Simulation summary

The reaction O-H* + Ru(tmm)(CO)3 → O-Ru(CO)3(tmm·H)* (Ru(tmm)(CO)3 = tricarbonyl(trimethylenemethane)ruthenium) at a full inhibitor layer of (dimethylamino)trimethylsilane (bound by SiMe3(NMe2) + H* → SiC3H9* + C2H7N; 2.5 per nm²), less one molecule per cell, on (101) surface of α-cristobalite SiO2 with 4.9 single Si-OH groups per nm² (lateral cell area: 1.63 nm²) was studied in r2SCAN+rVV10, where its reacting H-C distance at the transition state equals 1.79 Å, its reacting Ru-O distance at the transition state equals 2.72 Å, its reacting O-H distance at the transition state equals 1.00 Å and its reacting Ru-C distance at the transition state equals 3.13 Å. The reaction O-H* + Hf(MeCp)2Me(OMe) → O-Hf(MeCp)2(OMe)* + CH4 (Hf(MeCp)2Me(OMe) = methoxo(methyl)bis(methylcyclopentadienyl)hafnium) at a full inhibitor layer of ethanol (bound by EtOH + OH* → C2H5O* + H2O; 5.9 per nm²), less one molecule per cell, on a-HfO2 with a surface OH coverage of 6.7 per nm² (lateral cell area: 1.19 nm²) was studied in r2SCAN+rVV10 (remark: a spectator ligand has slipped on or left its metal; one patch of a glass that a learned potential made), where its reacting H-C distance at the transition state equals 1.48 Å, its reacting Hf-O distance at the transition state equals 2.34 Å, its reacting O-H distance at the transition state equals 1.12 Å and its reacting Hf-C distance at the transition state equals 2.41 Å. The reaction O-H* + InCp → O-In* + CpH (InCp = (cyclopentadienyl)indium) at a full inhibitor layer of aniline (bound by aniline + OH* → C6H6N* + H2O; 4.5 per nm²), less one molecule per cell, on amorphous Al2O3 with 7.2 OH per nm² (1.11 nm² cell) was studied in r2SCAN+rVV10 (remark: one patch of a glass that a learned potential made; the slab has a lower form), where its reacting H-C distance at the transition state equals 1.47 Å, its reacting In-O distance at the transition state equals 3.20 Å, its reacting O-H distance at the transition state equals 1.18 Å, its reacting In-C distance at the transition state (shortest of 5) equals 2.75 Å and its reacting In-C distance at the transition state (longest of 5) equals 3.01 Å.